DFT results

Calculations on Hf on Si's site next to interstitial H in α-quartz SiO2 (P3221) (charge 0, spin 1/2, about C1 symmetry, nucleus: O with 2 Si at 1.61 Å, 2.46 Å from the atom with the most spin) with DD-PBE0 on HSE06 geometries (remark: this charge is never the stable one) yield a ¹⁷O A$_{iso}$ of -16.1 MHz, an electron–nuclear dipolar coupling constant T for ¹⁷O (A∥ = A$_{iso}$ + 2T) of -2.75 MHz, a ¹⁷O C$_Q$ of -5.48 MHz and a spin density integrated over the atom's Voronoi cell of 0.015 electrons.
Calculations on a substitutional Cu impurity at the Hf site (Cu$_{\mathrm{Hf}}$) in baddeleyite-type HfO$_2$ (charge -2, spin 1/2, about C1 symmetry, nucleus: Hf with 7 O at 2.01 to 2.27 Å, 3.6 Å from the atom with the most spin) with PBEsol on HSE06 geometries yield a spin density integrated over the atom's Voronoi cell of 0.004 electrons.
With rev-vdW-DF2, we obtain for chain-C6(ad) → 2 CCC(ad) on ruthenium (0001) (chain-C6: a chain of bare carbon atoms) (remark: not checked against measurements) a ΔE$_r$ (each adsorbed species calculated separately) of -0.41 eV.
With r2SCAN, we obtain for an O atom (bonded to 2 In and 2 Zn; 3.50 Å from the defect) at an O vacancy holding one H (charge +1; as H on metal; the missing O was bonded to 1 In and 3 Zn; nearest metals Zn at 1.9 Å, Zn at 2.3 Å, In at 2.6 Å, Zn at 2.9 Å and Ga at 3.2 Å) in amorphous InGaZnO4 (cooled at 270 K/ps) (remark: not checked against measurements; a learned potential made the glass; includes a lasting rearrangement of the glass; without the cell's charged background, about 0.2 eV higher per unit of positive charge; with the core hole its sign may differ) an O 1s XPS binding energy shift (initial-state approximation) referenced to the mean of all O sites in the defect-free film of -0.81 eV and a ΔE$_B$(O 1s, initial state) with respect to the same site in the defect-free cell of -0.28 eV.
Calculations on the solution-phase Si-Si bond oxidation of SiF$_3$-SiH$_3$ (Si cluster model, oxidizer: H$_2$O$_2$, solvent: water) (1 M etchant, +3 explicit H2O, multi-step oxidation) with LC-ωPBE-D3(BJ)/SMD//B3LYP-D4 (remark: this method missed its lab check) yield a Gibbs free energy of activation ΔG‡ at 25 °C for the greatest climb from the reactants or any previously reached minimum of 80.8 kJ/mol and a common logarithm of the transition-state theory (TST) rate per bond per second in 1 molar etchant at 25 °C of -1.4.
With r2SCAN on HSE06 geometries, we obtain for the Y interstitial (Y$_{\mathrm{i}}$) in diamond cubic Si (q = +1, S = 1, approx. C3v) (remark: the ground state is unsure) a total net spin on silicon atoms of 1.69 electrons and a total net spin on yttrium atoms of 0.30 electrons.
Calculations on β-Ga2O3 (C2/m) with B on 4.17% of the Ga sites (1.6×10²¹ cm⁻³) (periodic array of neutral dopants, site beside 4 O, at the undoped r2SCAN lattice, site symmetry m, no spin-orbit coupling) with LAK on r2SCAN geometries (remark: not checked against measurements; another form is close in energy, and other methods may prefer it) yield a conduction band velocity normalized to the undoped band's at the level one electron per dopant would reach (corrected for the dopant array's band folding) of 0.98, a spectral weight of the unfolded conduction band at the level corresponding to one electron per dopant of 93 %, a relative B weight in conduction-band states at the one-electron-per-dopant filling level of 0.5 % and a projected weight of the undoped conduction band on the atom to be replaced, at the level one electron per dopant would reach of 2.1 %.
With B3LYP-D4/C-PCM, we obtain for the second transition state in the aqueous cleavage of the Ge-H bond of GeH(SiH3)F-H (a cluster model of SiGe) by water (3 further explicit waters, in pure water, associative path; at this point: Ge-H breaks and 4 H transfers) a r(Ge–H_leaving) of 1.823 Å and a modulus of the imaginary frequency ω$_i$ of 971 cm⁻¹.
Calculations on the reaction CCCHCHCC* → CCHCHCC* + C* on Mo(321) with rev-vdW-DF2 (remark: not checked against measurements) yield a ΔE$_r$ (each adsorbed species calculated separately) of -0.23 eV.
Calculations on a 6-atom Mo cluster on bare CoSi2(111), ending in a Si-Co-Si trilayer (lowest form found, unreacted with the surface) with r2SCAN+rVV10 (remark: this method missed its lab check; a larger cell may hold a lower, longer shape; the flat form isn't level) yield an E$_b$/n relative to isolated adatoms (positive = attractive) of -0.93 eV, a ΔE per atom relative to bulk metal of 0.91 eV, a mean adsorption energy per atom relative to free atoms (positive = exothermic) of 5.07 eV and a ΔE of fission into supported clusters of size 4 and 2 of -0.33 eV.
With transition-state theory on rev-vdW-DF2//r2SCAN+rVV10 (no better than guessing on published processes), we obtain for the initial uptake of MoCl5 after the inhibitor butanal (100 Pa; a full layer wherever it stays) on clean Mo(110) surface versus an a-TiO$_2$ surface with 4.1 OH groups per nm² (gas-phase precursor at a pressure of 10 Pa) (remark: this method missed its lab check on sticking probabilities; first steps on ideal surfaces, not a film's selectivity; one patch of a glass that a learned potential made; the limits are for a further step that takes 1 s or no time; this approach missed its lab check on selectivity; uptake on Mo(110) is rough; uptake on TiO2 is rough) a lower limit of log10 of the uptake-rate ratio Mo(110)/TiO$_2$ at 400 °C of -9.1, a lower limit of log10 of the uptake-rate ratio Mo(110)/TiO$_2$ at 550 °C of -10.6, an upper limit of the log10 uptake-rate ratio Mo(110)/TiO$_2$ at 400 °C of -4.2 and an upper limit of the log10 uptake-rate ratio Mo(110)/TiO$_2$ at 550 °C of -3.3.
With RPBE, we obtain for RuSi (No. 221) (tensile axis ∥ [100], all other σ$_{ij}$ = 0) (remark: not checked against measurements; in r2SCAN an instability sets in before the peak) an engineering tensile strain at peak stress of 10 %.
Calculations on an unsupported 6-cation-layer (100) slab cleaved from ferroelectric o-Hf$_{0.5}$Zr$_{0.5}$O$_2$ (Pca21) (each surface takes up 1 O as peroxide per 26 Å² cell, polar direction c, Hf and Zr ordered in alternate layers) with r2SCAN+rVV10 (remark: the same calculation in HSE06 missed its lab check; the k-mesh can miss a band edge) yield an E$_{vac}$ − E$_{VBM}$(bulk) at the positive polar surface of 7.64 eV and an ionization energy from the bulk VBM at the negative polar surface of 7.83 eV.
Calculations on MoCl5 adsorbed on a full inhibitor layer of 1,2,4-triazole (bound by triazole + NH2* → C2H2N3* + NH3; 3.4 per nm²) on amorphous Si$_3$N$_4$ with surface densities of 4.3 NH$_2$ and 4.3 NH per nm² (1.16 nm² surface unit cell, gas-phase pressure of 10 Pa) with transition-state theory on rev-vdW-DF2//r2SCAN+rVV10 (remark: not checked against measurements; one patch of a glass that a learned potential made; the slab has a lower form; with estimated vibrations) yield a log10 θ$_{eq}$ of the intact molecule at 400 °C, neglecting reactions of -5.0.